Simulation summary

| Compound | System | Method | Remark | Base-10 logarithm of the per-site rate (s⁻¹, per free site) of barrier crossing from the gas at 1 Torr and 600 °C | Base-10 logarithm of the per-site rate (s⁻¹, per free site) of barrier crossing from the gas at 1 Torr and 800 °C | Base-10 logarithm of the per-site rate (s⁻¹, per free site) of barrier crossing from the gas at 1 Torr and 1000 °C | log10 k (s⁻¹) for barrier crossing from the adsorbed state, 400 °C | log10 k (s⁻¹) for barrier crossing from the adsorbed state, 600 °C | log10 k (s⁻¹) for barrier crossing from the adsorbed state, 800 °C |
|---|---|---|---|---|---|---|---|---|---|
| otherwise H-covered Si(001)-(2×1) with SB steps (rebonded) | reaction H2O(g) → OH* + H* (dissociative adsorption) at the two atoms of the upper terrace's last dimer (bare Si and bare Si), lateral cell area of 4.73 nm² | transition-state theory on rev-vdW-DF2//r2SCAN+rVV10 | r2SCAN+rVV10 missed its lab check on barriers | 4.7 | 4.3 | 4.1 | 12.1 | 12.2 | 12.3 |